Formula, Case, Functional, Remark, ¹⁷O quadrupolar coupling constant C_Q [MHz], Quadrupolar asymmetry parameter η_Q
reduced-density amorphous InGaZnO4 (ρ = 5.53 g cm⁻³), "O atom (bonded to 1 In, 1 Ga and 2 Zn; 3.17 Å from the defect) at an O vacancy (charge +2; the missing O was bonded to 2 In, 1 Ga and 1 Zn; nearest metals Zn at 2.2 Å, In at 2.5 Å, In at 2.6 Å, Ga at 3.0 Å and Ga at 3.3 Å)", r²SCAN, "such values missed their lab check; a learned potential made the glass; includes a lasting rearrangement of the glass; the sign means little, as η is near 1", 0.95, 0.91